{"formula": "Zr₅C₄O", "sg": "Immm, No. 71", "xc": "DFT (r2SCAN)", "elastic stiffness constant C44 [GPa]": 155, "elastic stiffness constant C55 [GPa]": 172, "elastic stiffness constant C66 [GPa]": 164}
{"formula": "Mg₂Pd₃Zn", "sg": "Cmmm, No. 65", "xc": "DFT (r2SCAN)", "σ_abs/V for a small spherical nanoparticle in water at λ = 400–700 nm [μm²/μm³]": 28, "σ_abs/V for a small spherical nanoparticle in water at λ = 700–1350 nm [μm²/μm³]": 4.2}
{"formula": "Cr2Ni6Pt", "sg": "C2/m", "xc": "DFT (r2SCAN)", "average Bader volume of Cr [Å^3]": 9.6, "average Bader volume of Ni [Å^3]": 11.2, "average Bader volume of Pt [Å^3]": 17.3}
{"formula": "C₄H₆Cl₂N₂OV", "sg": "P1̄, No. 2", "xc": "r2SCAN+rVV10", "hole effective density of states (Nv) at 300 K [cm^-3]": 7.8e+20, "separation of the two highest valence bands in the VBM spin channel [eV]": 0.00, "energy spacing ΔE between the α- and β-spin valence-band tops [eV]": 1.56}